PBE+D3(BJ) gives ordered Si₀.₅Sn₀.₅ (P6̄m2) (-2.4% biaxial strain in the (0001) plane) an energy relative to the unstrained cell of 14.88 meV/atom and a mean in-plane stress, positive in tension of -3.798 GPa.
Stillinger-Weber (force field) gives zinc blende cadmium telluride (+1.2% biaxial strain in the (001) plane) an energy relative to the unstrained cell of 1.876 meV/atom and a mean in-plane stress, positive in tension of 0.729 GPa.
DFT (LDA) predicts that alpha-beryllium sulfate (+1% biaxial strain in the (001) plane) has an energy relative to the unstrained cell of -0.032 meV/atom and a mean in-plane stress, positive in tension of 0.440 GPa.